First-principles data

crystal & space group & functional & fraction of antimony s states at the valence band edge [%] \\
\hline
tetragonal lithium tetrafluoroantimonate (LiSbF$_4$) & I4$_1$/a, No. 88 & r²SCAN+rVV10 & 40 \\
monoclinic SbB$_3$O$_6$ & C2, No. 5 & r²SCAN+D4 & 23 \\
rhombohedral AlSbF$_6$ & R-3, No. 148 & r²SCAN+rVV10 & 38 \\